Computed values

r2SCAN+rVV10 run on Y4IrTe2Se (P2/m) finished: electronic density of states N(E_F) with SO coupling = 0.57 per eV per atom
r2SCAN meta-GGA run on TaNiRhCu (I4̄m2) finished: electronic density of states N(E_F) with SO coupling = 0.44 per eV per atom, cohesive energy with SOC = 5.67 eV/atom
r2SCAN+rVV10 run on InNbTe2 (P-6m2) finished: electronic density of states N(E_F) with SO coupling = 0.50 per eV per atom
r2SCAN meta-GGA run on Mn₂NiPtSb₂ (R3m) finished: electronic density of states N(E_F) with SO coupling = 0.31 per eV per atom